DFT results

Ag2Cu (C2/m), Pd substituting for Ag (site 3 of 3), 1 in 24
functional: DFT (PBEsol)
substitution energy: -0.20 eV